Task: estimate the r2SCAN result for tetragonal KSrHf2O6 (potassium strontium hafnium oxide) [P4/mmm].
Answer: average DOS within approximately ±0.2 eV of the Fermi level 0.578 states/eV per atom

Q: What does r2SCAN+D3(BJ) give for Mg2Al2S2Se3 [P-3m1] (-1.5% uniaxial strain along [1-100])?
A: The volume per atom is 21.6 Å³ per atom.

Task: estimate the PET-OMat-S (machine-learned potential) result for TiNbCAs [P-6m2].
Answer: lowest Γ-point phonon frequency excluding acoustic modes (imaginary reported as negative) 117.8 1/cm

Q: What does r2SCAN give for tetragonal Ca2In2O5 (calcium indium oxide) [I-42m]?
A: The volume per atom is 14.7 Å³ per atom.

Task: estimate the HSE03 result for tetragonal V-Cu compound VCu3 [I4/mmm].
Answer: average DOS within approximately ±0.4 eV of the Fermi level 0.507 states/eV per atom

Q: What does PBEsol give for orthorhombic Mo-Rh-Al compound Mo2RhAl [Pmmm]?
A: The bulk modulus K is 239 GPa.

Q: What does MACE-MPA-0 (machine-learned potential) give for rhombohedral Ba-Pt-Al compound Ba2PtAl2 [R-3m]?
A: The E_f is -0.58 eV per atom.

Task: estimate the MS-B86bl result for tetragonal Mg-Mo-Rh compound MgMo2Rh3 [P4/mmm].
Answer: average DOS within approximately ±0.2 eV of the Fermi level 0.629 states/eV per atom

Task: estimate the r2SCAN result for hexagonal YSi2.
Answer: average DOS within approximately ±0.2 eV of the Fermi level 0.575 states/eV per atom and Fermi velocity averaged over the Fermi surface 7.239 10⁵ m/s

Task: estimate the r2SCAN result for trigonal Sr-Ca-Au-Ga compound SrCaAu2Ga2 [P-3m1].
Answer: calculated band gap Eg 0.00 eV

Q: What does PET-MAD-S 1.6 (machine-learned potential) give for Cd5Se4Te [I4/mmm]?
A: The c44 is 27.09 GPa, the Voigt-Reuss-Hill Poisson ratio ν_VRH is 0.288, the aggregate compressional wave velocity VP is 3.770 km/s, the vt (polycrystal) is 2.056 km/s and the elastic Debye temperature θD is 236.4 K.

Q: What does HSE06 give for orthorhombic BaO3 (barium oxide) [Aea2] (2.5 GPa)?
A: The calculated band gap Eg is 4.56 eV.